Calculated properties

SOGGA11 predicts that BaHfP₂O₈ (space group P3̄m1, No. 164) (remark: without LO-TO splitting) has an ω_max(Γ) of 1170 cm-1. HISS predicts that Sr₂Ag (space group Pnnm, No. 58) has a lowest zone-center optical phonon frequency (negative if imaginary) of 39.91 cm-1. GFN1-xTB (tight binding) gives B₂PAs (space group P4̄m2, No. 115) a mean atomic volume of 12.5 A^3/atom. PBEsol predicts that Mn₃Fe₂RuNi₃Ga₃ (space group Imm2, No. 44) has an enthalpy of mixing ΔH_mix from the F4̄3m end members MnRuNiGa and MnFeNiGa of -2.533 meV per atom, a ν (Hill average) of 0.311, a polycrystalline longitudinal sound velocity of 6.072 km s⁻¹, a polycrystalline transverse sound velocity of 3.182 km s⁻¹ and a Debye temperature (elastic) of 466.3 K. MS0 predicts that ordered Mg₀.₅Zn₀.₅Se₀.₇₅Te₀.₂₅ (space group Cm, No. 8) has a hole effective mass (harmonic mean over directions) of 0.406 mₑ. HSE06 gives Ba₂Al₃Sn (space group Pmm2, No. 25) (keeping the Ba₂Ga₃Sn lattice) a near-Fermi-level density of states (DOS, window half-width ≈ 0.2 eV) of 0.404 states/eV per atom. LDA gives rhombohedral BaTiO₃ a computed band-gap energy of 2.39 eV. In experiments on BaTiO3 (P4mm), the band gap is 3.1 eV (single crystal). r2SCAN gives ordered In₀.₂₅Ga₀.₇₅As (space group Pmm2, No. 25) (+0.5% (010) biaxial strain) (remark: without LO-TO splitting) an ω_max(Γ) of 262 cm-1. PBEsol predicts that Zr₂N₂O (space group I4/mmm, No. 139) has a mean atomic volume of 17.6 A^3/atom. PBEsol gives Y2ScInN4 (space group Pmm2) (-3.6% uniaxial strain along [001], other dimensions held) a strain-induced change in total energy of 20.32 meV per atom and a uniaxial stress (+ tensile, − compressive) of -14.05 GPa. HSEsol gives HfTiNbZn (space group P4mm, No. 99) a mean atomic volume of 17.4 A^3/atom. r2SCAN predicts that Cd₂SiS₄ (space group I4̄2m, No. 121) has a cell parameter a of 5.978 Å, a c of 9.706 Å, a mass density of 3.650 g cm⁻³, a mean nearest-neighbour (NN) spacing of 2.248 Å, a minimum distance from Si to its nearest neighbors of 2.130 Å and a largest Si–ligand distance in the first coordination shell of 2.130 Å. PBEsol gives LiLa2AuO2Te2 (space group P-4m2) a Debye temperature (elastic) of 247.7 K. r2SCAN gives Co2Ga2Ge (space group P-3m1) a mean atomic volume of 13.3 A^3/atom. r2SCAN gives LaNiSn (space group P63/mmc) (remark: doubtful: it relaxed to a cell whose proportions differ from the given one's by over 8%) a K0 of 76 GPa. GFN1-xTB (tight binding) gives ordered Si₀.₅Sn₀.₅ (space group R3̄m, No. 166) (-0.5% uniaxial strain parallel to [0001]) a mean atomic volume of 26.4 A^3/atom.